Computed values

We ran ωB97X-D3(BJ) on gaseous W(CH3)4F2 and found that its permanent electric dipole moment (μ) is 2.05 D.
When gaseous RuH(Me-amd)2(CH3O)(CO) (Me-amd: N,N'-dimethylacetamidinate) is calculated with ωB97X-D3(BJ), the permanent electric dipole moment (μ) is 1.76 D.
When gaseous Ti(C13H19)2 (C13H19 has SMILES C=C(C)[CH-]C1=CCC2CC1C2(C)C) (from the crystal with space group P212121, 8 formula units per primitive cell) is calculated with rev-vdW-DF2, the net dipole moment is 0.08 D and the mean Ti-C bond length is 2.261 angstrom.
We ran ωB97X-D3(BJ) on gaseous CoH(CH2CHCH2)(CH3)(CO)2 (remark: a species has a lower, rearranged form) and found that its permanent electric dipole moment (μ) is 1.90 D.
We ran ωB97X-V on gaseous Mo(CH3O)3F3 and found that its permanent electric dipole moment (μ) is 3.32 D.
We ran ωB97X-D3(BJ) on gaseous SiH2ClNH2 and found that its permanent electric dipole moment (μ) is 2.00 D.
When gaseous HfH3(CH3O) is calculated with ωB97X-D3(BJ), the permanent electric dipole moment (μ) is 2.43 D.
When gaseous VCl3(NHtBu) (name: (tert-butylamido)trichlorovanadium) is calculated with ωB97M-V without VV10//ωB97X-D3(BJ), the magnitude of the dipole moment is 4.29 D.
We ran ωB97X-D3(BJ) on gaseous CoH(Me-amd) (Me-amd: N,N'-dimethylacetamidinate) and found that its permanent electric dipole moment (μ) is 4.06 D.
We ran ωB97X-D3(BJ) on gaseous Ta(CH3)2Br3 and found that its permanent electric dipole moment (μ) is 1.22 D.
We ran ωB97X-D3(BJ) on gaseous W(C2H5)Br4 and found that its permanent electric dipole moment (μ) is 2.97 D.
When gaseous Sn(OOH)Cl is calculated with ωB97X-D3(BJ), the permanent electric dipole moment (μ) is 2.14 D.
We ran ωB97X-D3(BJ) on gaseous Ti(SiF2CH3)Cl3 and found that its permanent electric dipole moment (μ) is 2.02 D.
When gaseous SiBr3OC(CH3)(O) is calculated with ωB97X-D3(BJ), the permanent electric dipole moment (μ) is 2.48 D.
When gaseous SiH(CH3)(OH)2 is calculated with ωB97X-D3(BJ), the permanent electric dipole moment (μ) is 0.90 D.
When gaseous GeH3(hmds) (name: (bis(trimethylsilyl)amino)germane) is calculated with ωB97M-V without VV10//ωB97X-D3(BJ), the magnitude of the dipole moment is 0.19 D.
When gaseous B(CH3)(NH2)2 is calculated with ωB97X-D3(BJ), the permanent electric dipole moment (μ) is 0.99 D.
When gaseous Cd2I4, the dimer of CdI2 (from the crystal with space group P3m1, 13 formula units per primitive cell) is calculated with rev-vdW-DF2, the net dipole moment is 0.00 D.
We ran ωB97X-D3(BJ) on gaseous W(PH2)Br4 and found that its permanent electric dipole moment (μ) is 1.91 D.
We ran ωB97X-D3(BJ) on gaseous PtH(CH3)3(CO)2 and found that its permanent electric dipole moment (μ) is 1.36 D.
We ran rev-vdW-DF2 on gaseous Fe(C14H8F6) (C14H8F6 has SMILES FC1(F)C(F)(F)C(F)([c-]2cccc2)C1(F)[c-]1cccc1) (from the crystal with space group P21/c, 4 formula units per primitive cell) and found that its net dipole moment is 4.74 D, its harmonic wavenumber of the lowest-frequency vibrational mode is 49 cm⁻¹ and its mean Fe-C bond length is 2.027 angstrom.
When gaseous Y(NCO)3 (name: tris(isocyanato)yttrium) is calculated with ωB97M-V without VV10//ωB97X-D3(BJ), the magnitude of the dipole moment is 0.03 D.
When gaseous W(OH)3Cl2 is calculated with ωB97X-D3(BJ), the permanent electric dipole moment (μ) is 2.52 D.
We ran rev-vdW-DF2 on gaseous Ti2(C7H17N2O)4O2 (C7H17N2O has SMILES CN(C)CC([O-])CN(C)C) (from the crystal with space group C2/c, 2 formula units per primitive cell, an ordered model of a disordered crystal) and found that its net dipole moment is 0.61 D, its mean Ti-O bond length is 1.879 angstrom, its mean Ti-N bond length is 2.417 angstrom and its average bridged Ti–Ti distance is 2.805 angstrom.
When gaseous La2(OtBu)2(C5H5)4 (from the crystal with space group P21/c, 2 formula units per primitive cell, hypothetical packing copied from the Er analogue) is calculated with rev-vdW-DF2, the net dipole moment is 0.00 D, the mean La-O bond length is 2.413 angstrom, the mean La-C bond length is 2.847 angstrom and the average bridged La–La distance is 3.799 angstrom.
When gaseous SiCl(CH3)2(OH) is calculated with ωB97X-D3(BJ), the permanent electric dipole moment (μ) is 1.71 D.
When gaseous Ni(CH3CH(CH3)O)(acac) (acac: acetylacetonate) is calculated with ωB97X-D3(BJ), the permanent electric dipole moment (μ) is 3.74 D.
We ran rev-vdW-DF2 on gaseous Co(C9H18N)4 (C9H18N has SMILES CC(C)(C)C(=[N-])C(C)(C)C) (from the crystal with space group P-1, 2 formula units per primitive cell) and found that its net dipole moment is 0.00 D and its mean Co-N bond length is 1.793 angstrom.
We ran rev-vdW-DF2 on gaseous CuBrC5F6N2, the monomer of Cu3(C5BrF6N2)3 (C5BrF6N2 has SMILES FC(F)(F)c1n[n-]c(C(F)(F)F)c1Br) (from the crystal with space group P21/c, 8 formula units per primitive cell, an ordered model of a disordered crystal) and found that its net dipole moment is 6.68 D.
When gaseous In2(NHtBu)2(NMe2)4 (from the crystal with space group P21/c, 2 formula units per primitive cell, hypothetical packing copied from the Al analogue) is calculated with rev-vdW-DF2, the net dipole moment is 0.00 D and the mean In-N bond length is 2.157 angstrom.
When gaseous Rh(CH3)4F2 is calculated with ωB97X-D3(BJ) (remark: a species has a lower, rearranged form), the permanent electric dipole moment (μ) is 5.22 D.
When gaseous MoHI5 is calculated with ωB97X-D3(BJ), the permanent electric dipole moment (μ) is 1.92 D.